Pt3CaP(100) slab (I4mm, tetragonal), 8.0 Å film by r2SCAN meta-GGA → average nearest-neighbor distance ⟨d_NN⟩ 2.401 Å, vertical distance between the film's topmost and bottommost nuclei 6.556 Å, shortest nearest-neighbor distance 2.218 Å
Ta2AlC MAX phase (P63/mmc), (10-10) surface, 5.3 Å film by r2SCAN meta-GGA → average nearest-neighbor distance ⟨d_NN⟩ 2.280 Å, vertical distance between the film's topmost and bottommost nuclei 5.851 Å, shortest nearest-neighbor distance 2.138 Å
Ga2PdHf(100) slab (Pnma, orthorhombic), 16.3 Å film by r2SCAN meta-GGA → average nearest-neighbor distance ⟨d_NN⟩ 2.591 Å, vertical distance between the film's topmost and bottommost nuclei 15.44 Å, shortest nearest-neighbor distance 2.435 Å
ordered Ga0.5Al0.5P0.5Sb0.5(010) slab (Cm, monoclinic), 10.2 Å film by HSE06 hybrid DFT → average nearest-neighbor distance ⟨d_NN⟩ 2.422 Å, vertical distance between the film's topmost and bottommost nuclei 9.042 Å, shortest nearest-neighbor distance 2.299 Å
V4C2PS(11-20) slab (P-6m2, hexagonal), 6.1 Å film by DFT (PBEsol) → average nearest-neighbor distance ⟨d_NN⟩ 2.028 Å, vertical distance between the film's topmost and bottommost nuclei 7.403 Å, shortest nearest-neighbor distance 1.908 Å
TiVMoCo (P4mm), (110) surface, 10.6 Å film by r2SCAN meta-GGA → average nearest-neighbor distance ⟨d_NN⟩ 2.473 Å, vertical distance between the film's topmost and bottommost nuclei 8.636 Å, shortest nearest-neighbor distance 2.314 Å
Ga2NP(010) slab (Cm, monoclinic), 7.0 Å film by HSE06 hybrid DFT → average nearest-neighbor distance ⟨d_NN⟩ 2.002 Å, vertical distance between the film's topmost and bottommost nuclei 6.424 Å, shortest nearest-neighbor distance 1.849 Å
CuPd2Zr(001) slab (Pmmn, orthorhombic), 9.7 Å film by r2SCAN meta-GGA → average nearest-neighbor distance ⟨d_NN⟩ 2.677 Å, vertical distance between the film's topmost and bottommost nuclei 7.745 Å, shortest nearest-neighbor distance 2.634 Å
CaCu4Zn4, (101) film, about 11 Å thick (on the ordered crystal's own axes), with Li for the outermost Cu by DFT (PBEsol) → average nearest-neighbor distance ⟨d_NN⟩ 2.468 Å, thickness t measured between outermost atomic centres 11.33 Å, distance from a substituted site to the nearest host atom in the film 2.528 Å
Co2RhMo(11-20) slab (P3m1, trigonal), 5.3 Å film by r2SCAN meta-GGA → average nearest-neighbor distance ⟨d_NN⟩ 2.447 Å, vertical distance between the film's topmost and bottommost nuclei 4.034 Å, shortest nearest-neighbor distance 2.350 Å
SbSeCl (P3m1, trigonal), atomically thin sheet, 4 layers by r2SCAN+D3(BJ) → average nearest-neighbor distance ⟨d_NN⟩ 2.803 Å, thickness t measured between outermost atomic centres 21.77 Å, mean spacing of neighbouring layers 6.175 Å
Sn6Rh4Ba(001) slab (I-42m, tetragonal), 4.8 Å film by r2SCAN meta-GGA → average nearest-neighbor distance ⟨d_NN⟩ 2.697 Å, vertical distance between the film's topmost and bottommost nuclei 4.066 Å, shortest nearest-neighbor distance 2.629 Å
Mg4Ca3(101) slab (I4/mmm, tetragonal), 3.7 Å film by r2SCAN meta-GGA → average nearest-neighbor distance ⟨d_NN⟩ 3.250 Å, vertical distance between the film's topmost and bottommost nuclei 2.469 Å, shortest nearest-neighbor distance 3.145 Å
USeTe(110) slab (Pnma, orthorhombic), 3.7 Å film by DFT (PBEsol) → average nearest-neighbor distance ⟨d_NN⟩ 2.869 Å, vertical distance between the film's topmost and bottommost nuclei 3.879 Å, shortest nearest-neighbor distance 2.774 Å
AgW(110) slab (Cmme, orthorhombic), 10.3 Å film by r2SCAN meta-GGA → average nearest-neighbor distance ⟨d_NN⟩ 2.636 Å, vertical distance between the film's topmost and bottommost nuclei 8.843 Å, shortest nearest-neighbor distance 2.498 Å
RhCo2Ni2Al5 (P4/mmm), (101) surface, 8.4 Å film by DFT (PBEsol) → average nearest-neighbor distance ⟨d_NN⟩ 2.420 Å, vertical distance between the film's topmost and bottommost nuclei 7.836 Å, shortest nearest-neighbor distance 2.360 Å
Rh3BSn(100) slab (I4/mcm, tetragonal), 11.4 Å film by r2SCAN meta-GGA → average nearest-neighbor distance ⟨d_NN⟩ 2.155 Å, vertical distance between the film's topmost and bottommost nuclei 10.48 Å, shortest nearest-neighbor distance 1.916 Å
VSi2O6(001) slab (C2/c, monoclinic), 7.5 Å film by r2SCAN meta-GGA → average nearest-neighbor distance ⟨d_NN⟩ 1.638 Å, vertical distance between the film's topmost and bottommost nuclei 7.896 Å, shortest nearest-neighbor distance 1.566 Å
WTiN2(11-20) slab (P3m1, trigonal), 7.6 Å film by r2SCAN meta-GGA → average nearest-neighbor distance ⟨d_NN⟩ 1.946 Å, vertical distance between the film's topmost and bottommost nuclei 6.794 Å, shortest nearest-neighbor distance 1.880 Å
AuKBr3(100) slab (C2/m, monoclinic), 21.5 Å film by r2SCAN meta-GGA → average nearest-neighbor distance ⟨d_NN⟩ 2.626 Å, vertical distance between the film's topmost and bottommost nuclei 21.36 Å, shortest nearest-neighbor distance 2.424 Å
RhCoZnSn (F-43m), (110) surface, 8.6 Å film by DFT (PBEsol) → average nearest-neighbor distance ⟨d_NN⟩ 2.564 Å, vertical distance between the film's topmost and bottommost nuclei 6.880 Å, shortest nearest-neighbor distance 2.495 Å
SnCd3Se4(100) slab (I-42m, tetragonal), 15.6 Å film by HSE06 hybrid DFT → average nearest-neighbor distance ⟨d_NN⟩ 2.612 Å, vertical distance between the film's topmost and bottommost nuclei 15.47 Å, shortest nearest-neighbor distance 2.476 Å
Co2ZrP2, (100)-oriented slab, about 7 Å thick (on the ordered crystal's own axes), with Cu for the outermost Co by DFT (PBEsol) → average nearest-neighbor distance ⟨d_NN⟩ 2.301 Å, thickness t measured between outermost atomic centres 5.730 Å, distance from a substituted site to the nearest host atom in the film 2.211 Å
Mg2BaS3(010) slab (Immm, orthorhombic), 10.3 Å film by HSE06 hybrid DFT → average nearest-neighbor distance ⟨d_NN⟩ 2.583 Å, vertical distance between the film's topmost and bottommost nuclei 8.085 Å, shortest nearest-neighbor distance 2.427 Å
TlY2CsSe4(11-20) slab (P-6m2, hexagonal), 6.2 Å film by r2SCAN meta-GGA → average nearest-neighbor distance ⟨d_NN⟩ 2.895 Å, vertical distance between the film's topmost and bottommost nuclei 5.345 Å, shortest nearest-neighbor distance 2.695 Å
HfZr2S3Te3 (P1), sheet, 3 layers by rVV10 → average nearest-neighbor distance ⟨d_NN⟩ 2.661 Å, thickness t measured between outermost atomic centres 16.98 Å, mean spacing of neighbouring layers 6.524 Å
Ga2ScF9 (P-3m1, trigonal) by r2SCAN meta-GGA (remark: doubtful: two programs disagree under PBEsol) → average nearest-neighbor distance ⟨d_NN⟩ 1.898 Å, average distance from Ga to its 6 nearest neighbors 1.891 Å
AgIrSc2(110) slab (Fm-3m, cubic), 6.9 Å film by r2SCAN meta-GGA → average nearest-neighbor distance ⟨d_NN⟩ 2.775 Å, vertical distance between the film's topmost and bottommost nuclei 4.687 Å, shortest nearest-neighbor distance 2.649 Å
MgYPd (Pnma), (001) surface, 12.8 Å film by r2SCAN meta-GGA → average nearest-neighbor distance ⟨d_NN⟩ 2.772 Å, vertical distance between the film's topmost and bottommost nuclei 11.37 Å, shortest nearest-neighbor distance 2.671 Å
ZnNi2Sc2(010) slab (Immm, orthorhombic), 7.7 Å film by r2SCAN meta-GGA → average nearest-neighbor distance ⟨d_NN⟩ 2.414 Å, vertical distance between the film's topmost and bottommost nuclei 7.056 Å, shortest nearest-neighbor distance 2.185 Å
IrB2 (Pmmn), (001) surface, 8.0 Å film by r2SCAN meta-GGA → average nearest-neighbor distance ⟨d_NN⟩ 1.937 Å, vertical distance between the film's topmost and bottommost nuclei 6.398 Å, shortest nearest-neighbor distance 1.675 Å
InNi2Np2(100) slab (P4/mbm, tetragonal), 3.5 Å film by DFT (PBEsol) (remark: not the ground state) → average nearest-neighbor distance ⟨d_NN⟩ 2.484 Å, vertical distance between the film's topmost and bottommost nuclei 2.593 Å, shortest nearest-neighbor distance 2.360 Å